First-principles data

| formula | space group | case | functional | remark | result |
|---|---|---|---|---|---|
| MnP-type MoAs | Pnma | r2SCAN-relaxed structure, b < a < c | PBEsol + Boltzmann transport with a constant mean free path | the same calculation in r2SCAN missed its lab check | apparent Hall density at T = 295 K based on the magnitude of the average R_H 3.33 ×10²² cm⁻³; Hall mobility per nm of mean free path at 295 K 1.04 cm²/Vs |
| cubic La4Rh3 | I-43d | r2SCAN-relaxed structure | r²SCAN + Boltzmann transport with a constant mean free path | this method missed its lab check; the bands' parts of the mean Hall coefficient nearly cancel, so unequal scattering could change even its sign | apparent Hall density at T = 295 K based on the magnitude of the average R_H 4.03 ×10²² cm⁻³; Hall mobility per nm of mean free path at 295 K 0.615 cm²/Vs |
| Zr3Te | I-4 | r2SCAN structure | r²SCAN + spin-orbit coupling + Boltzmann transport with a constant mean free path | the same calculation in r2SCAN missed its lab check | apparent Hall density at T = 295 K based on the magnitude of the average R_H 6.73 ×10²² cm⁻³; Hall mobility per nm of mean free path at 295 K 0.216 cm²/Vs |
| orthorhombic Na3B20 | Cmmm | r2SCAN-relaxed structure, c < a < b | LAK + Boltzmann transport with a constant mean free path | the same calculation in r2SCAN missed its lab check; so anisotropic that a polycrystal's value can lie far from the mean | apparent Hall density at T = 295 K based on the magnitude of the average R_H 0.431 ×10²² cm⁻³; Hall mobility per nm of mean free path at 295 K 3.92 cm²/Vs |
| Ba3CrN3 | P63/m | r2SCAN structure | r²SCAN + Boltzmann transport with a constant mean free path | this method missed its lab check; the structure isn't fully relaxed; so anisotropic that a polycrystal's value can lie far from the mean; numerically unsure, as it hardly conducts in one direction | apparent Hall density at T = 295 K based on the magnitude of the average R_H 0.0381 ×10²² cm⁻³ |
| hexagonal LiCaPb | P-6m2 | r2SCAN-relaxed structure | LAK + Boltzmann transport with a constant mean free path | the same calculation in r2SCAN missed its lab check | apparent Hall density at T = 295 K based on the magnitude of the average R_H 0.415 ×10²² cm⁻³; Hall mobility per nm of mean free path at 295 K 4.27 cm²/Vs |
| orthorhombic TaRhTe4 | Pmn2_1 | crystal structure from r²SCAN, cell edges a, b, c in order of increasing length | HSE06 + Boltzmann transport with a constant mean free path | the same calculation in r2SCAN missed its lab check; without dispersion, so weakly bound layers or chains may lie too far apart; its Fermi surface is small, so slight doping could change this greatly; this method found a gap on its coarse mesh, which may be false; so anisotropic that a polycrystal's value can lie far from the mean | apparent Hall density at T = 295 K based on the magnitude of the average R_H 0.0322 ×10²² cm⁻³; Hall mobility per nm of mean free path at 295 K 5.99 cm²/Vs |
| aurostibite (AuSb2) | - | r2SCAN-relaxed structure | HSE06 + Boltzmann transport with a constant mean free path | the same calculation in r2SCAN missed its lab check | apparent Hall density at T = 295 K based on the magnitude of the average R_H 6.04 ×10²² cm⁻³; Hall mobility per nm of mean free path at 295 K 0.620 cm²/Vs |
| tetragonal YRu4Sn6 | I-42m | r2SCAN-relaxed structure | HSE06 + Boltzmann transport with a constant mean free path | the same calculation in r2SCAN missed its lab check | apparent Hall density at T = 295 K based on the magnitude of the average R_H 1.00 ×10²² cm⁻³; Hall mobility per nm of mean free path at 295 K 1.53 cm²/Vs |
| Sc2Os5B4 | Pbam | r2SCAN structure, axes c < a < b | r²SCAN + spin-orbit coupling + Boltzmann transport with a constant mean free path | the same calculation in r2SCAN missed its lab check; so anisotropic that a polycrystal's value can lie far from the mean | apparent Hall density at T = 295 K based on the magnitude of the average R_H 0.718 ×10²² cm⁻³; Hall mobility per nm of mean free path at 295 K 1.60 cm²/Vs |
| vasilite (Pd16S7) | - | r2SCAN-relaxed structure | HSE06 + Boltzmann transport with a constant mean free path | the same calculation in r2SCAN missed its lab check | apparent Hall density at T = 295 K based on the magnitude of the average R_H 2.35 ×10²² cm⁻³; Hall mobility per nm of mean free path at 295 K 0.874 cm²/Vs |
| Ca2Ni3Ge2 | Pmma | r2SCAN structure, axes b < c < a | r²SCAN + Boltzmann transport with a constant mean free path | this method missed its lab check; so anisotropic that a polycrystal's value can lie far from the mean | apparent Hall density at T = 295 K based on the magnitude of the average R_H 3.22 ×10²² cm⁻³; Hall mobility per nm of mean free path at 295 K 0.975 cm²/Vs |
| orthorhombic Sr2PbGe2 | Cmmm | relaxed using the r2SCAN functional, a the shortest axis and b the longest | r²SCAN + spin-orbit coupling + Boltzmann transport with a constant mean free path | the same calculation in r2SCAN missed its lab check | apparent Hall density at T = 295 K based on the magnitude of the average R_H 2.52 ×10²² cm⁻³; Hall mobility per nm of mean free path at 295 K 0.934 cm²/Vs |
| rhombohedral Pd3Tl2Se2 | R-3m | r2SCAN-relaxed structure | LAK + Boltzmann transport with a constant mean free path | the same calculation in r2SCAN missed its lab check | apparent Hall density at T = 295 K based on the magnitude of the average R_H 4.55 ×10²² cm⁻³; Hall mobility per nm of mean free path at 295 K 0.573 cm²/Vs |
| tetragonal NiRhAs | P4/nmm | r2SCAN-relaxed structure | r²SCAN + Boltzmann transport with a constant mean free path | this method missed its lab check; the bands' parts of the mean Hall coefficient nearly cancel, so unequal scattering could change even its sign | apparent Hall density at T = 295 K based on the magnitude of the average R_H 2.45 ×10²² cm⁻³; Hall mobility per nm of mean free path at 295 K 0.871 cm²/Vs |
| tetragonal SrPt2Cd4 | P4_2/mnm | r2SCAN-relaxed structure | HSE06 + Boltzmann transport with a constant mean free path | the same calculation in r2SCAN missed its lab check | apparent Hall density at T = 295 K based on the magnitude of the average R_H 20.2 ×10²² cm⁻³; Hall mobility per nm of mean free path at 295 K 0.207 cm²/Vs |